We ran HSE06 hybrid DFT on RbSnGeSbTe (space group P4₂) and found that its computed lowest direct bandgap is 0.78 eV, its crystallographic density D_x is 4.84 g/cc and its formation energy ΔE_cp relative to the most competing phases is 144 meV/atom.